Computed values

mBEEF predicts that a neutral silver antisite on the gold site (site 2 of 2) in orthorhombic Au2Ag (Pnma, orthorhombic) (24-atom supercell) has a N(E) within ~0.4 eV of EF of 0.255 states/eV per atom.
TASK predicts that a neutral missing carbon atom (site 4 of 6) in trigonal TiHf4NbC6 (P3m1, trigonal) (48-atom supercell) has a N(E) within ~0.4 eV of EF of 0.183 states/eV per atom.
r²SCAN-L gives tetragonal Nb2Pd9Bi (P4/mmm, tetragonal) a N(E) within ~0.4 eV of EF of 0.732 states/eV per atom.
DFT-r2SCAN predicts that monoclinic Pd2Pt2Ni4Si3Ge (Pm, monoclinic) has a N(E) within ~0.4 eV of EF of 0.199 states/eV per atom and an energy of mixing ΔE_mix (reference states: PdPtNi2Ge2 and PdPtNi2Si2, both in space group P21/m) of 0.855 meV atom⁻¹.
DFT-HSE06 gives lutetium replacing scandium in AlB2-type scandium diboride (1 in every 18 substituted) a N(E) within ~0.4 eV of EF of 0.224 states/eV per atom.
DFT-HSE06 predicts that tetragonal Sc6ZnIn (P4/mmm, tetragonal) has a N(E) within ~0.4 eV of EF of 1.092 states/eV per atom.
r²SCAN+rVV10 predicts that a neutral native tantalum interstitial in trigonal TaMo3S7Te (P3m1, trigonal) (36-atom supercell) has a N(E) within ~0.4 eV of EF of 0.222 states/eV per atom.
r²SCAN+SOC gives a neutral Ta vacancy (next to 1 Mo and 7 W) in Ta6W5Mo (Immm) (24-atom cell) a N(E) within ~0.4 eV of EF of 0.822 states/eV per atom.
r²SCAN+SOC gives a neutral Pd-on-Ag antisite (site 1 of 2) in Pd12Ag3Cu (P4/mmm) (32-atom cell) a N(E) within ~0.4 eV of EF of 1.070 states/eV per atom.
HISS gives In substituting for Pd (site 2 of 3) in Zr3Pd4 (R-3) (1 in 16) a N(E) within ~0.4 eV of EF of 0.480 states/eV per atom.
vdW-DF-cx gives orthorhombic Pd6AgAl2 (Fmmm, orthorhombic) a N(E) within ~0.4 eV of EF of 0.356 states/eV per atom.
DFT-r2SCAN gives PdAu6Sn (P-6m2) a N(E) within ~0.4 eV of EF of 0.314 states/eV per atom.
DFT-r2SCAN predicts that a neutral manganese antisite on the gold site (site 2 of 3) in orthorhombic MnAu5Cu2 (Pbam, orthorhombic) (32-atom supercell) has a N(E) within ~0.4 eV of EF of 0.309 states/eV per atom, a spin polarisation in the vicinity of the Fermi level of -14.55 %, a net spin magnetic moment per cell of 22.29 μB and a maximum local spin moment of 4.320 μB.
DFT-PBEsol gives a neutral missing silicon atom (site 3 of 11) in monoclinic Ge4Si11C (Cm, monoclinic) (32-atom supercell) a N(E) within ~0.4 eV of EF of 0.167 states/eV per atom.
DFT-PBEsol gives bismuth replacing germanium (next to 1 C) in triclinic ordered Ge0.4Si0.6C (P1, triclinic) (1 in every 8 substituted) a N(E) within ~0.4 eV of EF of 0.167 states/eV per atom.
DFT-HSE06 predicts that palladium replacing iridium (next to 4 Ir, 6 Ta and 2 W) in orthorhombic Ta3WIr4 (Pmmm, orthorhombic) (1 in every 16 substituted) has a N(E) within ~0.4 eV of EF of 0.465 states/eV per atom.